Calculated properties

SrAuBi in P63/mmc / TPSS / calculated occupied-unoccupied gap 0.000 eV
K2MgCoH6 in P-3 / optB88-vdW / D(E) averaged from about 0.4 eV below to about 0.4 eV above EF 0.287 states/eV per atom
monoclinic La4Y2C3Se3 in C2/m, no. 12 / HSEsol / calculated energy band gap 0.36 eV
tetragonal Ta3Sn in P4/mmm, no. 123, point defect As_Sn, 1 in 8 / DFT (PBEsol) / D(E) averaged from about 0.4 eV below to about 0.4 eV above EF 0.698 states/eV per atom
tetragonal Mg2AgInTe4 in I-42m, no. 121, point defect Si_In, 1 in 4 / hybrid DFT (HSE06) (remark: doubtful: it includes the strain energy of another functional's geometry) / ΔE_sub 2.23 eV
monoclinic TiGeO4 in C2/m, no. 12 / MACE-MPA-0 (machine-learned potential) / volume 11.3 Å³/atom
trigonal Ir2CoAl in P3m1, no. 156 / DFT-LDA (remark: doubtful: it includes the strain energy of another functional's geometry) / heat of formation -0.17 eV per atom
Cs4TeSe5 in Cm / DFT (PBEsol) / electron effective mass m* 0.52 m_e